Crystal, Space group, Method, Result
Ni5PuH6, P3m1, r²SCAN, ρ 9.23 g/cm3; energy above the lowest-energy combination of other phases 90 meV per atom; crystal binding energy relative to isolated atoms 3.55 eV per atom; electronic DOS g(E_F) 0.45 per eV per atom
Cu2PbO3, Cmme, r²SCAN, ρ 8.24 g/cm3; energy above the lowest-energy combination of other phases 33 meV per atom; crystal binding energy relative to isolated atoms 4.08 eV per atom